Crystal & Symmetry & Case & Method & Remark & Result \\
\hline
G-phase Ta₆Ni₁₆Si₇ & - & - & r²SCAN & - & rms displacement along one axis at 298 K (Ta) 0.059 Å; rms displacement along one axis at 298 K (Ni) 0.062 Å; rms displacement along one axis at 298 K (Si) 0.062 Å \\
double perovskite Sr₂FeIrO₆ & C2/m & - & r²SCAN+U & has imaginary modes & most imaginary phonon frequency -30 cm-1 \\
YbAg2Si2 & I4/mmm & - & r²SCAN & - & superconducting temperature at other mu star (0.10) 0.00 K; superconducting temperature at other mu star (0.16) 0.00 K \\
LiVPO4 & Cmcm & at 300 K & r²SCAN+U & - & cubic forces at classical thermal displacements percent of harmonic 15; four phonon percent of heat carrying phonons scattering 7; tunnelling percent of conductivity 3 \\